CH<sub>3</sub>OH* → CH<sub>2</sub>OH* + H* on Mo(110) precovered with 1.8 CH<sub>2</sub>CHCHCH<sub>2</sub>/nm², 1.12 nm² cell
functional: RPBE//rev-vdW-DF2
remark: the layer has a lower arrangement that the search missed; any barrier to entering the layer is left out
E<sub>TS</sub> relative to the gas-phase reactant: 0.91 eV

CH<sub>3</sub>CH<sub>2</sub>OH(ads) → CH<sub>3</sub>CHOH(ads) + H(ads) on MeCp-covered Ir(111) (1.9 MeCp/nm²), 1.61 nm² cell
functional: rev-vdW-DF2
remark: this method missed its lab check on clean surfaces' barriers; any barrier to entering the layer is left out
E<sub>TS</sub> relative to the gas-phase reactant: 0.02 eV

the reaction chd* → cyclo[CH2CHCHCHCHCH]* + H* on Ru(0001) precovered with 5.9 Cl per nm², 1.02 nm² cell, chd: 1,3-cyclohexadiene
functional: r2SCAN+rVV10//rev-vdW-DF2
remark: the same calculation in rev-vdW-DF2 missed its lab check on clean surfaces' barriers; any barrier to entering the layer is left out
E<sub>TS</sub> relative to the gas-phase reactant: -1.26 eV

the reaction Rh(C2H4)2(acac)* → Rh(CH3C(O)CHC(CH2)O)(C2H4)2* + H* on Rh(111) precovered with 10.2 Si per nm², 1.57 nm² cell, acac: acetylacetonate
functional: RPBE//rev-vdW-DF2
remark: the surface itself rearranges
E<sub>TS</sub> relative to the gas-phase reactant: -0.31 eV

reaction CoCp(CO)2* → CoCp(CO)* + CO* on Si-terminated CoSi2(111) precovered with 6.1 Co per nm², 1.49 nm² cell
functional: optB88-vdW//rev-vdW-DF2
remark: the same calculation in rev-vdW-DF2 missed its lab check on clean surfaces' barriers
E<sub>TS</sub> relative to the gas-phase reactant: -2.87 eV
TS energy shift, covered minus clean surface, gas-referenced: -2.43 eV